Computed values

* Ca2HfPt7P3 (I-4m2, No. 119): r2SCAN meta-GGA real permittivity ε′ at 633 nm 1.3, ε″(633 nm) 19
* ThCr2Si2-type TlCo2S2: r2SCAN meta-GGA real permittivity ε′ at 633 nm 13, ε″(633 nm) 11
* PdCu4Ga (P-3m1): r2SCAN meta-GGA real permittivity ε′ at 633 nm -11, ε″(633 nm) 8.2
* CeRu3Si2 (P6/mmm, No. 191): r2SCAN meta-GGA real permittivity ε′ at 633 nm 1.7, ε″(633 nm) 18
* LaZn2Ge2 (I4/mmm): r2SCAN meta-GGA real permittivity ε′ at 633 nm -7.4, ε″(633 nm) 22
* Ti2MnGa2 (P4/mbm, No. 127): r2SCAN meta-GGA real permittivity ε′ at 633 nm 2.7, ε″(633 nm) 23
* Sc2RhPd (P4/mmm): r2SCAN meta-GGA real permittivity ε′ at 633 nm -3.3, ε″(633 nm) 9.6
* Ti3SnC (Cmcm, No. 63): r2SCAN meta-GGA real permittivity ε′ at 633 nm 5.2, ε″(633 nm) 15
* Mg6Ni2Rh (Immm, No. 71): r2SCAN meta-GGA real permittivity ε′ at 633 nm -9.3, ε″(633 nm) 16
* Y2MnCuC (P4/mmm, No. 123): r2SCAN meta-GGA real permittivity ε′ at 633 nm 3.3, ε″(633 nm) 12
* Ti2CuH2 (I4/mmm): r2SCAN meta-GGA real permittivity ε′ at 633 nm -1.0, ε″(633 nm) 16
* ScZrMn4 (F-43m): r2SCAN meta-GGA real permittivity ε′ at 633 nm -1.4, ε″(633 nm) 21